{"formula": "Hf", "sg": "P6₃/mmc, no. 194", "case": "Mn replacing Hf at the I_2 fault, (0001) plane,", "xc": "DFT (r2SCAN)", "distance from Mn to its nearest atom (on the site nearest the fault plane) [Å]": 3.12, "distance from Mn to its nearest atom (far from the fault) [Å]": 3.088, "relaxation volume (far from the fault) [Å³]": -6.2}
{"formula": "tetragonal O₃SrTi", "case": "point defect Cr_Ti, charge 0, spin 1, about C1 symmetry, nucleus: O with 1 Cr at 1.81 Å, 1 Ti at 2.12 Å and 2 Sr at 2.63 to 2.67 Å, 1.81 Å from the atom with the most spin", "xc": "PBEsol on HSE06 geometries", "remark": "some of the distortion may be the host's own", "isotropic ¹⁷O hyperfine coupling a [MHz]": 1.83, "axial ¹⁷O hyperfine coupling b (A∥ = a + 2b) [MHz]": -6.54, "net spin on the atom (in its Voronoi cell) [electrons]": 0.017}
{"formula": "C", "sg": "Fd-3m", "case": "Hg on C's site, charge +1, spin 3/2, about Td symmetry, nucleus: C with 4 C at 1.52 to 1.54 Å, 3.66 Å from the atom with the most spin, mean of 12 alike", "xc": "r2SCAN on HSE06 geometries", "remark": "in a test radical the isotropic part was over 25% off the all-electron value", "isotropic ¹³C hyperfine coupling a [MHz]": 2.60, "axial ¹³C hyperfine coupling b (A∥ = a + 2b) [MHz]": 0.61}
{"formula": "a regular Si-Si bond near the interface of SiO2 on relaxed Si0.5Ge0.5(001)", "case": "0.7 Å into the Si0.5Ge0.5 from interface 2, total charge 0, reaction: Si-Si + HF → Si-F + H-Si", "xc": "r2SCAN+rVV10", "remark": "one path at one site in one model; not checked against measurements", "forward barrier [eV]": 1.50, "reverse barrier [eV]": 1.71, "reaction energy (final less initial state) [eV]": -0.21}
{"formula": "non-crystalline In–Ga–Zn oxide with [In]:[Ga]:[Zn] = 2:3:1", "case": "Ga atom (bonded to 4 O at 1.83 to 1.86 Å), defect-free, melt-quenched sample 8", "xc": "r2SCAN with semicore states", "remark": "such values missed their lab check; a learned potential made the glass", "quadrupole coupling C_Q of ⁷¹Ga [MHz]": 11.7}
{"formula": "SiCl₄ adsorbed on an IrSi(011) slab (axes b < a < c), Si-terminated and precovered with 5.1 F per nm²", "case": "cell cross-section 1.57 nm^2", "xc": "RPBE//rev-vdW-DF2", "remark": "the same calculation in rev-vdW-DF2 missed its lab check on clean surfaces", "adsorption energy (negative if bound) [eV]": 0.50, "change in adsorption energy from the clean surface (positive if weaker) [eV]": 0.22}
{"formula": "hexagonal La₂O₃", "case": "point defect Si_La, M_tot = 0 μ_B at q = +1, M_tot = 1 μ_B at q = 0", "xc": "hybrid DFT (HSE06)", "remark": "one charge is never the lowest (negative U); depends on the cell's size; such energies were too low in their lab check", "vertical photoionization energy (electron release from charge 0) [eV]": 1.58}
{"formula": "triply charged cation [Rh(NH₃)₆]³⁺ in water", "case": "S = 0 state in an octahedral environment", "xc": "ωB97M-V/SMD//B3LYP-D4 with no outer waters", "HOMO energy [eV]": -11.153, "LUMO energy (may be a diffuse state) [eV]": 0.495, "continuum solvation energy [kJ/mol]": -1803.1, "dipole moment (about the center of mass) [D]": 0.01}
{"formula": "a-Hf₂Si₂O₅N₂", "case": "reaction Si-N + H2 → Si-H + H-N of one molecule with one Si-N bond, at one 1.68 Å bond picked as typical, with the attacked Si bonded to 2 O and 2 N, and the leaving N to 2 Si and 1 Hf at angles of 126° and 134° to the bond", "xc": "transition-state theory on r2SCAN+rVV10", "remark": "not checked against measurements; a learned potential made the glass; may be several orders of magnitude too high; the search is unsure in glasses with a metal; the attacked bond doesn't fully break; a higher saddle may lie on the way; no tunnelling or back reaction", "log10 of the rate constant in s⁻¹ (once the molecule is beside the bond, 25 °C)": -17.9, "log10 of the rate per bond in s⁻¹ (in equilibrium with the gas at 1 bar, 25 °C)": -40.4}
{"formula": "Sn:Hf₀.₅Zr₀.₅O₂ in the antipolar Pbca phase, 6.25 cation% Sn", "case": "in-plane lattice fixed to the polar phase's (001) plane at +2% biaxial strain, most stable orientation of this phase, one Hf₁₅Zr₁₅Sn₂O₆₄ special quasirandom structure", "xc": "HSE06 on r2SCAN+rVV10 geometries", "remark": "not checked against measurements", "energy relative to the polar Pca21 film [meV per formula unit]": -0.7}
{"formula": "bare TiN (100) substrate", "case": "Cl atom (in Cl3Si; bonded to Si, and to Ti of the surface; one of 4 alike) of the adsorbed product of the step Si2Cl6 → SiCl3* + SiCl3* (SiCl3 = trichlorosilyl), adsorbed at a surface density of 0.86 × 10¹⁴ per cm²", "xc": "r2SCAN ΔSCF on r2SCAN+rVV10 geometries", "remark": "its lab check passed, but had no case like this; the product may have lower forms", "core-level Cl 2p3/2 binding energy (from the Fermi level, calibrated to one measured line) [eV]": 199.93}
{"formula": "conversion of adsorbed cyclic CCCHCHCHCH into adsorbed CCHCHCHCHC on Mo₅Si₃(110) with Si termination", "xc": "rev-vdW-DF2", "remark": "not checked against measurements", "reaction energy (each species adsorbed separately) [eV]": 0.61}
{"formula": "hydroxylated α-Al₂O₃(0001) surface with 15.3 bridging OH groups per nm²", "case": "band of the O-H stretch of hydrogen-bonded OH bonded to two Al (2 modes per cell) at the reacting site before the step O-H* + RuCp2 → O-Ru(C5H5)* + CpH, supercell cross-section 1.4 nm²", "xc": "rev-vdW-DF2", "mean length of the stretching bonds [Å]": 0.986}
{"formula": "one Cd atom on free-standing monolayer 1T-HfS2 with two S vacancies, one in each face and as close as they can be", "case": "where it lands, in a periodic sheet of 46 atoms", "xc": "HSE06+rVV10 on r2SCAN+rVV10 geometries", "remark": "the spin state depends on the k-mesh", "highest filled level relative to the vacuum (on the atom's side) [eV]": -4.79, "lowest empty level relative to the vacuum (on the atom's side) [eV]": -4.46}
{"formula": "gaseous Mo(OSiH2OSiH2N(CH3)2)(N(CH3)2)3", "xc": "PBE0-D3(BJ)//ωB97X-D3(BJ)", "energy of the triplet relative to the singlet [kJ/mol]": 31.3}
{"formula": "zinc-blende GaP", "sg": "F-43m", "case": "vacancy of P, net spin 1 μB at charge +2 and 0 μB at charge +1", "xc": "DFT (r2SCAN)", "remark": "one charge is never the lowest (negative U); one charge would lose its carrier to a band; from an extrapolated curve; such barriers missed their lab check, and real ones can be far lower", "Marcus capture barrier (hole capture at charge +1) [eV]": 0.23}